DFT results

InGaZnO4 [P2/m], Mn on Ga's site, Ga and Zn ordered in rows, charge -1, spin 5/2, about Cs symmetry, nucleus: O with 2 Zn at 1.93 Å, 1 Ga at 2.01 Å and 1 Mn at 2.06 Å, 2.06 Å from the atom with the most spin; HSE06; Fermi contact hyperfine coupling a$_{iso}$ of ¹⁷O: -7.55 MHz; A$_{dip}$(¹⁷O) (A∥ = A$_{iso}$ + 2A_dip): -0.94 MHz; electric quadrupole interaction constant eQV_zz/h of O-17: 1.24 MHz; quadrupole asymmetry parameter: 0.35; site spin magnetisation (Voronoi-cell integration): 0.068 electrons; net s-electron spin within the atom's projector augmented-wave sphere: 0.004 electrons
β-Ga2O3 [C2/m], Mo on Ga's site, charge +2, spin 1/2, on the Ga site with 6 O at a mean 2.00 Å, about Cs symmetry, nucleus: O with 3 Ga at 1.91 to 2.11 Å and 1 Mo at 2.09 Å, 2.09 Å from the atom with the most spin, mean of 2 alike; r²SCAN on HSE06 geometries (remark: in a test radical the isotropic part was over 25% off the all-electron value); Fermi contact hyperfine coupling a$_{iso}$ of ¹⁷O: -3.83 MHz; A$_{dip}$(¹⁷O) (A∥ = A$_{iso}$ + 2A_dip): -3.37 MHz
Hf1 O4 Zr1 [Pc], Fe$_{Hf}$ defect, polar orthorhombic phase, Hf and Zr in alternate (001) planes, charge +1, spin 5/2, about C1 symmetry, nucleus: O with 1 Fe at 1.86 Å and 2 Zr at 2.10 to 2.25 Å, 1.86 Å from the atom with the most spin; r²SCAN on HSE06 geometries (remark: a lower, rearranged state exists; in a test radical the isotropic part was over 25% off the all-electron value); Fermi contact hyperfine coupling a$_{iso}$ of ¹⁷O: -7.33 MHz; A$_{dip}$(¹⁷O) (A∥ = A$_{iso}$ + 2A_dip): 2.48 MHz
α-quartz SiO2 [P3221], C on Si's site next to interstitial K, charge 0, spin 1/2, about C1 symmetry, nucleus: O with 1 C at 1.38 Å, 1 Si at 1.64 Å and 1 K at 2.80 Å, 1.38 Å from the atom with the most spin; HSE06; Fermi contact hyperfine coupling a$_{iso}$ of ¹⁷O: -9.77 MHz; A$_{dip}$(¹⁷O) (A∥ = A$_{iso}$ + 2A_dip): -16.8 MHz; electric quadrupole interaction constant eQV_zz/h of O-17: -9.18 MHz; quadrupole asymmetry parameter: 0.46; site spin magnetisation (Voronoi-cell integration): 0.087 electrons; net s-electron spin within the atom's projector augmented-wave sphere: 0.001 electrons
sapphire (Al$_2$O$_3$), Ga$_{Al}$-Si$_{Al}$ complex, charge 0, spin 1/2, about C3 symmetry, nucleus: O with 3 Al at 1.81 to 1.91 Å and 1 Ga at 1.96 Å, 1.96 Å from the atom with the most spin, mean of 3 alike; DD-PBE0 on HSE06 geometries (remark: this charge is never the stable one); Fermi contact hyperfine coupling a$_{iso}$ of ¹⁷O: -173 MHz; A$_{dip}$(¹⁷O) (A∥ = A$_{iso}$ + 2A_dip): -17.8 MHz; electric quadrupole interaction constant eQV_zz/h of O-17: 1.78 MHz; site spin magnetisation (Voronoi-cell integration): 0.113 electrons
zircon-type HfSiO$_4$, Si$_{Hf}$-H$_{i}$ complex, charge 0, spin 1/2, about C1 symmetry, nucleus: O with 1 H at 0.98 Å, 1 Si at 1.64 Å and 1 Hf at 2.28 Å, 2.87 Å from the atom with the most spin; DD-PBE0 on HSE06 geometries (remark: this charge is never the stable one); Fermi contact hyperfine coupling a$_{iso}$ of ¹⁷O: -39.2 MHz; A$_{dip}$(¹⁷O) (A∥ = A$_{iso}$ + 2A_dip): -4.83 MHz; electric quadrupole interaction constant eQV_zz/h of O-17: -6.36 MHz; site spin magnetisation (Voronoi-cell integration): 0.026 electrons
wurtzite ZnO [P63mc], Ag on Zn's site next to In on Zn's site, charge +1, spin 1/2, about C1 symmetry, nucleus: O with 3 Zn at 1.93 to 1.99 Å and 1 Ag at 2.07 Å, 2.07 Å from the atom with the most spin; HSE06; Fermi contact hyperfine coupling a$_{iso}$ of ¹⁷O: -22.3 MHz; A$_{dip}$(¹⁷O) (A∥ = A$_{iso}$ + 2A_dip): -24.6 MHz; electric quadrupole interaction constant eQV_zz/h of O-17: -1.93 MHz; quadrupole asymmetry parameter: 0.51; site spin magnetisation (Voronoi-cell integration): 0.145 electrons; net s-electron spin within the atom's projector augmented-wave sphere: 0.004 electrons
baddeleyite (ZrO$_2$), Ti$_{Zr}$-O$_{i}$ complex, charge -1, spin 1/2, about C1 symmetry, nucleus: O with 1 O at 2.04 Å and 3 Zr at 2.09 to 2.22 Å, 2.04 Å from the atom with the most spin; DD-PBE0 on HSE06 geometries (remark: this charge is never the stable one); Fermi contact hyperfine coupling a$_{iso}$ of ¹⁷O: -49.0 MHz; A$_{dip}$(¹⁷O) (A∥ = A$_{iso}$ + 2A_dip): -65.7 MHz; electric quadrupole interaction constant eQV_zz/h of O-17: -4.38 MHz; site spin magnetisation (Voronoi-cell integration): 0.393 electrons